[r2SCAN+U] Ca8La8Fe8Sn7SiO48 in P1: net magnetic moment μ = 0.0 μ_B/atom
[HSE06 hybrid DFT] LiTl7S8O24F8 in Cm: net magnetic moment μ = 0.0 μ_B/atom
[DFT-LDA] DyCuIn5 in P4/mmm, #123 (remark: 4f moments left out): net magnetic moment μ = 0.0 μ_B/atom
[r2SCAN meta-GGA] Ca2Co12P7 in P-6, #174: net magnetic moment μ = 0.4 μ_B/atom
[r2SCAN meta-GGA] AuO in P2_1/c, #14: net magnetic moment μ = 0.0 μ_B/atom
[r2SCAN meta-GGA] Ti2Ta2In in I4/mmm, #139: net magnetic moment μ = 0.0 μ_B/atom
[r2SCAN meta-GGA] Rb8Li8Mg7TiO16 in P1, #1: net magnetic moment μ = 0.0 μ_B/atom
[r2SCAN+rVV10] Gd3NbO7 in Cmcm, #63 (remark: the magnetic order is undecided): net magnetic moment μ = 0.0 μ_B/atom
[r2SCAN meta-GGA] LuAgSb2 in P4/nmm, #129: net magnetic moment μ = 0.0 μ_B/atom
[r2SCAN meta-GGA] MgMo2O4 in I-4m2: net magnetic moment μ = 0.0 μ_B/atom
[r2SCAN meta-GGA] ThCr2Si2-type LaCo2Si2: net magnetic moment μ = 0.0 μ_B/atom
[r2SCAN+rVV10] CsEuAsSe3 in P21/c (remark: the magnetic order is undecided): net magnetic moment μ = 1.2 μ_B/atom
[r2SCAN0] Hf15TaO32 in P1, #1 (remark: the magnetic order is undecided): net magnetic moment μ = 0.0 μ_B/atom
[r2SCAN meta-GGA] Al4Si2O8(OH)F3 in Pc, #7: net magnetic moment μ = 0.0 μ_B/atom
[r2SCAN+rVV10] Te7O6F30 in R-3, #148: net magnetic moment μ = 0.0 μ_B/atom
[r2SCAN meta-GGA] Ca2Zn(PO4)2 in P-1, #2: net magnetic moment μ = 0.0 μ_B/atom
[r2SCAN meta-GGA] Ba24RhSn7O40 in I-4, #82 (remark: the magnetic order is undecided): net magnetic moment μ = 0.0 μ_B/atom
[r2SCAN meta-GGA] SrCrO4 in P21/c: net magnetic moment μ = 0.0 μ_B/atom
[r2SCAN+U] NbMo31O48 in R3, #146: net magnetic moment μ = 0.0 μ_B/atom
[DFT (PBEsol)] Ta63VN64 in Fm-3m: net magnetic moment μ = 0.0 μ_B/atom
[r2SCAN+U+rVV10] KGdCuO3 in P2_1/m, #11: net magnetic moment μ = 0.0 μ_B/atom
[r2SCAN+rVV10] Ba2MgB6O12 in R-3, #148: net magnetic moment μ = 0.0 μ_B/atom
[r2SCAN meta-GGA] protactinium monocarbide (PaC) in Fm-3m, #225: net magnetic moment μ = 0.0 μ_B/atom
[r2SCAN+U] LuWO4 in P2/c, #13: net magnetic moment μ = 0.0 μ_B/atom
[r2SCAN meta-GGA] GdNi2Sn in P6_3/mmc, #194: net magnetic moment μ = 1.8 μ_B/atom
[r2SCAN meta-GGA] YZrN2 in R-3m, #166: net magnetic moment μ = 0.0 μ_B/atom
[HSE06 hybrid DFT] Ba2Nb2O7 in Cmc2_1, #36: net magnetic moment μ = 0.0 μ_B/atom
[vdW-DF3-opt2] Cs2SnAs2Se6 in P-3, #147: net magnetic moment μ = 0.0 μ_B/atom
[DFT (PBEsol)] Th2ZnGa3 in Fmmm, #69: net magnetic moment μ = 0.0 μ_B/atom
[rev-vdW-DF2] LiBa2Zn in R3m, #160: net magnetic moment μ = 0.0 μ_B/atom
[r2SCAN+rVV10] Pb4(CO3)Br6·H2O in P2_1/m, #11: net magnetic moment μ = 0.0 μ_B/atom
[r2SCAN+rVV10] CeSn3 in Pm-3m, #221: net magnetic moment μ = 0.0 μ_B/atom